PET-OMAD-S (machine-learned potential) gives beta-gallia [C2/m] ((010)-plane biaxial strain: -1.5%) an energy relative to the unstrained structure of 5.195 meV per atom and a mean in-plane stress σ∥ (positive = tensile) of -5.311 GPa.

bond-order (force field) gives ZnTe (zinc telluride) (uniaxial strain ∥ [111]: +1.6%) an energy relative to the unstrained structure of 1.467 meV per atom and a uniaxial tensile stress (negative in compression) of 1.070 GPa.

B3LYP gives β-plumbic oxide (uniaxial strain ∥ [100]: +1.5%) an energy relative to the unstrained structure of -0.055 meV per atom and a uniaxial tensile stress (negative in compression) of 0.598 GPa.

PET-OMat-S (machine-learned potential) gives trigonal InGa3PSb3 [P3m1] (uniaxial strain ∥ [0001]: -1%) an energy relative to the unstrained structure of 0.812 meV per atom and a uniaxial tensile stress (negative in compression) of -0.857 GPa.

PBEsol gives B20 cobalt monosilicide (uniaxial strain ∥ [111]: -1.5%) an energy relative to the unstrained structure of 2.565 meV per atom and a uniaxial tensile stress (negative in compression) of -5.239 GPa.

rigid-ion Morse (force field) predicts that rhombohedral SrCaO2 [R-3m] (-4.5% equibiaxial strain in (11-20), other strain components zero) has an energy relative to the unstrained structure of 50.06 meV per atom and a mean in-plane stress σ∥ (positive = tensile) of -13.23 GPa.

PET-OMat-S (machine-learned potential) predicts that orthorhombic Mg2Rh3In [Cmmm] (uniaxial strain ∥ [100]: -2.25%) has an energy relative to the unstrained structure of 4.301 meV per atom and a uniaxial tensile stress (negative in compression) of -3.841 GPa.

r2SCAN predicts that tetragonal Si3Ge2Sn [I-4m2] (under uniaxial strain of -3.6% in the [001] direction, other dimensions fixed) has an energy relative to the unstrained structure of 12.93 meV per atom and a uniaxial tensile stress (negative in compression) of -4.909 GPa.

r2SCAN gives trigonal CaZn7O8 [P3m1] ((10-10)-plane biaxial strain: +2.25%) an energy relative to the unstrained structure of 6.179 meV per atom and a mean in-plane stress σ∥ (positive = tensile) of 3.582 GPa.

PBEsol gives Cs3H2F [Immm] (+0.75% biaxial strain in the (001) plane) an energy relative to the unstrained structure of 0.271 meV per atom and a mean in-plane stress σ∥ (positive = tensile) of 0.199 GPa.

r2SCAN predicts that monoclinic IrSbP [P21/c] ((001)-plane biaxial strain: +3%) has an energy relative to the unstrained structure of 37.33 meV per atom and a mean in-plane stress σ∥ (positive = tensile) of 10.04 GPa.

LDA gives tetragonal NbAs (niobium monoarsenide) [I41md] ((110)-plane biaxial strain: -2%) an energy relative to the unstrained structure of 18.84 meV per atom and a mean in-plane stress σ∥ (positive = tensile) of -9.427 GPa.

SevenNet-l3i5 (machine-learned potential) predicts that orthorhombic HfCoZn [Cmcm] (under uniaxial strain of +1.5% in the [100] direction, other dimensions fixed) has an energy relative to the unstrained structure of 2.026 meV per atom and a uniaxial tensile stress (negative in compression) of 2.840 GPa.

rVV10 gives monoclinic PdSeO3 (palladium(II) selenite) [P21/m] ((001)-plane biaxial strain: -1.6%) an energy relative to the unstrained structure of 0.528 meV per atom and a mean in-plane stress σ∥ (positive = tensile) of -0.355 GPa.

PBEsol predicts that monoclinic Cu4Hg2SiGeS8 [Pm] (uniaxial strain ∥ [100]: +0.5%) has an energy relative to the unstrained structure of 0.183 meV per atom and a uniaxial tensile stress (negative in compression) of 0.616 GPa.

MACE-MPA-0 (machine-learned potential) predicts that KGeO6I [P312] (+2.4% uniaxial strain along [1-100]) has an energy relative to the unstrained structure of 3.598 meV per atom and a uniaxial tensile stress (negative in compression) of 3.057 GPa.